First-principles data

Compound, Space group, System, Method, Remark, Result
B-Nb2O5, C2/c, Pb on Nb's site, r2SCAN with HSE06 band edges, this method missed its lab check, highest stable defect charge state 1 e; lowest thermodynamically stable charge state -3 e
2H-MoTe2 (P63/mmc) with Si on 2.08% of the Te sites (5.4×10²⁰ cm⁻³), -, "bulk layered crystal, periodic array of neutral dopants, at the undoped r2SCAN+rVV10 lattice, no spin-orbit coupling", LAK on r2SCAN+rVV10 geometries, not checked against measurements, "normalised unfolded VB group velocity vs. the undoped VB, at the one-hole-per-dopant Fermi level 0.72; spectral weight retained by the unfolded valence band at the level one hole per dopant would reach 74 %; fraction of valence-band states on Si at the Fermi energy set by one hole per dopant 0.4 %; original-atom share of the valence band before doping at the one-hole-per-dopant level 0.6 %"
amorphous gallium zinc oxide with an atomic Ga:Zn ratio of 1:2, -, "Zn atom (bonded to 5 O; 3.77 Å from the defect) at interstitial H (charge -1; as H on metal; nearest metals Zn at 1.6 Å, Zn at 1.7 Å, Zn at 2.0 Å, Zn at 2.7 Å and Zn at 3.4 Å)", DFT-r2SCAN, "not checked against measurements; a learned potential made the glass; usually not the lowest form at this charge; without the cell's charged background, about 0.2 eV higher per unit of positive charge; with the core hole its sign may differ", "Zn 1s binding energy shift without final-state effects, relative to the Zn average in the defect-free film -0.72 eV; initial-state chemical shift of the Zn 1s XPS binding energy from the same atom's defect-free value -0.15 eV"
saddle point for O migration into the Co/Si-terminated (110) surface of CoSi2, -, "the weakest-bound atom of a 4.9 O atoms/nm² adlayer (4 per cell), others kept on the surface, between its most stable site within 2.15 Å below the surface and that 2.15–4.3 Å deep", rev-vdW-DF2, -, frozen-host vibration frequency of the oxygen atom for the softer of its two modes transverse to the path 378 1/cm; larger of the two oxygen normal-mode frequencies transverse to the reaction path with the host immobilized 659 1/cm
Si(001)/Si4O5N2 system, -, "Si dangling bond (backed by three Si, a model of the Pb1 centre) with added S near the interface, depth in Si = 1.1 Å, relative to interface 2", DFT-r2SCAN, one site in one model; a lower structure may be missing; the passivant also bonds to other atoms; the same calculation in HSE06 missed its lab check, thermodynamic charge-state transition energy (+1/0) from the top of the silicon valence band 0.32 eV; thermodynamic charge-state transition energy (0/-1) from the top of the silicon valence band 0.60 eV
zinc-blende ZnS, #216, "chlorine on the sulfur site complexed with a sulfur vacancy defect, charge +1, atom: Zn with 2 S at 2.47 Å, 1 Cl at 2.85 Å and 2 Zn at 2.85 Å, 1.5 Å from the defect", HSE06 ΔSCF on r2SCAN geometries, "such values missed their lab check, which had only other elements", Zn 2p core-electron binding energy shift (ΔCEBE) relative to the pristine lattice 0.73 eV
aqueous species Mn(SO4)(OH)(H2O)4⁻, -, "octahedral, sextet, ligand bound by 1 sulfuryl O; ligand, in any protonation state: sulfate", ωB97M-V/SMD//B3LYP-D4 with 12 explicit outer waters, -, total outer-water charge (IAO) -0.26 e
"Zn-Ti codoped zincblende Al0.67Sc0.33N with 8.33% and 8.33% of the cations replaced, respectively", -, "cell and ions relaxed to zero stress, single Al24Sc16Ti4Zn4N48 SQS cell", HSE06 on r2SCAN+rVV10 geometries, not checked against measurements, "E_VBM − E_VBM(wurtzite), aligned at the anions 0.04 eV; conduction-band offset relative to the wurtzite phase, aligned at the anions 0.02 eV"
diamond(111):H at full coverage (one H per topmost C atom), -, "ordered monolayer of the alkene C8H8 (C-H* + R-CH=CH2 → C-CH2CH2R*, R = phenyl), 3.65 molecules/nm², 1 per cell", r2SCAN+rVV10 on rev-vdW-DF2 geometries, this kind of calculation missed its lab check; such changes were mostly too negative, "work function shift ΔΦ on coating (vacuum-level step, excluding band bending) 0.00 eV"
an O vacancy with added 2 H near the interface of HfO2 on Ge(001), -, "0.4 Å into the amorphous HfO2 from interface 1, the upper (001) face of Ge against HfO2", DFT-HSE06, one site in one model, net magnetic moment (spin only) in charge state 0 0.00 μB
organosilicate glass (SiCOH) with CH3/Si = 1 (Si22C22O33H66 model), -, "reaction Si-CH3 + H2S → Si-SH + CH4 of one molecule with one Si-CH3 bond, site selected for a low-lying product state, Si–C distance 1.85 Å, first shell of 2 O and 2 C for the attacked Si, 3 H and 1 Si for the leaving C, Si–C–neighbor angles 111°, 111°, 112°", rev-vdW-DF2 on r2SCAN+rVV10 geometries, not checked against measurements; the glass is a bond-switching model, ΔE(free molecule + empty glass → pre-reaction complex) -0.15 eV
monoclinic HfO2, P21/c, "C on O's site next to a vacancy of O, on the O site with 4 Hf neighbours at a mean 2.20 Å and the O site with 3 Hf neighbours at a mean 2.08 Å, net spin 1 μB at charge +3 and 0 μB at charge +2, in a metastable form at charge +3", HISS, it has rearranged away from the named sites; one charge is never the lowest (negative U); this method missed its lab check, (+3/+2) defect level above the top of the valence band 2.67 eV; (+3/+2) defect level below the bottom of the conduction band 3.91 eV
otherwise clean GaN(10-10) under +1.5% in-plane strain, -, "reaction NH3(g) + CH3* → NH2* + CH4(g) (exchange with a surface group; the molecule's H atom bonds to the surface group's C atom, and the rest of the molecule stays on the surface) at a surface Ga atom, neighbouring N site occupied by H, cell area 1.35 nm²", transition-state theory on RPBE//r2SCAN+rVV10, not checked against measurements, "log10 of the gas-surface reaction rate in s⁻¹ per free site at a reactant gas pressure of 1 Torr and 700 °C -1.4; log10 of the gas-surface reaction rate in s⁻¹ per free site at a reactant gas pressure of 1 Torr and 900 °C -0.7; log10 of the gas-surface reaction rate in s⁻¹ per free site at a reactant gas pressure of 1 Torr and 1100 °C -0.3; log₁₀ of the first-order rate constant for reaction from the adsorbed state, in s⁻¹, at 700 °C 5.5; log₁₀ of the first-order rate constant for reaction from the adsorbed state, in s⁻¹, at 900 °C 6.8; log₁₀ of the first-order rate constant for reaction from the adsorbed state, in s⁻¹, at 1100 °C 7.7"
cubic indium phosphide, #216, "knocked-on indium atom, single 10.9 eV recoil event, 4 P nearest neighbours, 144-atom supercell at 0 K, initial velocity ~3° from [-1-1-1] and 68° from the vector to one of those neighbours, aimed to miss the P atom 4.4 Å ahead by 2.2 Å", HSE06 on r2SCAN geometries, "not checked against measurements; may be off, as a trajectory didn't conserve energy well", "highest potential energy of any trajectory frame, referenced to the ideal crystal 9.40 eV"
reaction Co(tmeda)Cl* → CoCl* + tmeda* on Co(0001), -, tmeda: tetramethylethylenediamine, harmonic transition-state theory on RPBE//rev-vdW-DF2, "a pose with a barely broken bond is lower; no saddle, and the path may rise further", "200 °C forward rate constant, log10(k/s⁻¹) 2.4; 300 °C forward rate constant, log10(k/s⁻¹) 4.4; 400 °C forward rate constant, log10(k/s⁻¹) 5.7"
gas-phase adduct of Sn(CH3O)Cl3 with CH3OH preceding protonolysis to Sn(CH3O)2Cl2 and HCl, -, spin-zero state, PBE0-D3(BJ)//ωB97X-D3(BJ), not checked against measurements, H − H(separated reactants) at 298 K -46.3 kJ mol⁻¹